Computed values

In the lab, Ba3Al2As4 (orthorhombic) shows a density of 4.909 g/cm³ (200 K, from X-ray cell). r2SCAN+rVV10 predicts that barium aluminum arsenide (Ba3Al2As4) in C2/c, No. 15 has an energy above hull of 10 meV/atom, a cohesive energy of 4.11 eV/atom and a density of 4.75 g/cm³. DFT (r2SCAN) predicts that ZrTa2Tc3 in P4/mmm has a unscreened plasma energy of free electrons of 5.70 eV, a least unscreened plasma energy over polarisations of 5.28 eV, a lowest plasmon of 12.37 eV, a sunlight absorbed by an opaque piece of 43 %, a daylight through a 10 nm film of 11 % and a width of hyperbolic range of 0.00 eV. DFT (r2SCAN) gives Mn6GeSi in P4/mmm, No. 123 a permittivity at 633 nm (ε1) of 5.8 and a permittivity at 633 nm (ε2) of 23. DFT (r2SCAN) gives AgGa4 intermetallic in Imma, No. 74 a states at the Fermi level of 0.35 per eV per atom. DFT (r2SCAN) gives yttrium ruthenium tin silicide (Y2Ru5SnSi2) in P4/mbm, No. 127 an elastic constant (C11) of 287 GPa, an elastic constant (C12) of 138 GPa, an elastic constant (C13) of 109 GPa, an elastic constant (C33) of 325 GPa, an elastic constant (C44) of 88.5 GPa and an elastic constant (C66) of 108 GPa. r2SCAN+rVV10 gives cesium gadolinium chloride (CsGdCl4) in P-1, No. 2 a Neel temperature of 0.53 K, a mean field temperature of 2.3 K, a Curie Weiss temperature of -0.42 K, a magnon bandwidth of 0.21 meV, a fastest magnon speed of 0.065 km/s and a slowest magnon speed of 0.01 km/s. DFT (r2SCAN) predicts that sodium orthogermanate in P-1, No. 2 has an elastic constant (C44) of 30.0 GPa, an elastic constant (C55) of 29.8 GPa, an elastic constant (C66) of 34.9 GPa, an elastic constant (C14) of 2.3 GPa, an elastic constant (C15) of 8.4 GPa and an elastic constant (C16) of -0.3 GPa. r2SCAN+rVV10 predicts that CrH16C8O2Br2 in P-1, No. 2 has an elastic constant (C24) of 1.0 GPa, an elastic constant (C25) of 0.4 GPa, an elastic constant (C26) of -0.5 GPa, an elastic constant (C34) of 5.8 GPa, an elastic constant (C35) of 1.5 GPa and an elastic constant (C36) of -1.1 GPa. DFT (r2SCAN) predicts that ScNi5Zn7 intermetallic in Imm2, No. 44 has a colour CIELAB (L*) of 81, a colour CIELAB (a*) of 2, a colour CIELAB (b*) of 3 and a colour CIELAB (C*) of 4. r2SCAN shifted to the HSE06 gap + SOC gives bismuth oxysulfide in Pnnm, No. 58 a calculated onset above band gap of 0.82 eV, an onset of direct absorption at 10 per μm of 2.48 eV, a direct absorption at 589 nm of 1.0 per μm and an efficiency of an ideal solar cell 0.5 μm thick by direct absorption of 13.6 %. hybrid DFT (HSE06) predicts that C3H9F6N3O2V2 in P222_1, No. 17 has a calculated least direct gap of 4.47 eV. DFT (r2SCAN) gives lanthanum ruthenium antimonide (LaRu2Sb2) in I4/mmm, No. 139 a mean Bader charge (La) of 1.56 e, a mean Bader charge (Ru) of -0.61 e and a mean Bader charge (Sb) of -0.17 e.